Formula	Symmetry	Case	Theory	Remark	Result
wurtzite ZnO	P63mc	Cu on Zn's site next to interstitial Li, charge +1, spin 1/2, about C1 symmetry, nucleus: Cu with 4 O at 1.87 to 2.29 Å and 1 Li at 2.41 Å, part of the defect and with the most spin	HSE06	not checked against measurements	⁶³Cu quadrupole coupling constant C_Q 97.3 MHz; asymmetry parameter η 0.46
monoclinic HfO2	No. 14	Cu_i-In_Hf, charge -1, spin 1/2, about C1 symmetry, nucleus: Cu with 3 O at 1.96 to 2.27 Å, 1 In at 2.58 Å and 3 Hf at 2.58 to 2.76 Å, part of the defect and with the most spin	PBEsol on HSE06 geometries	not checked against measurements; this charge is never the stable one	⁶³Cu quadrupole coupling constant C_Q -34.9 MHz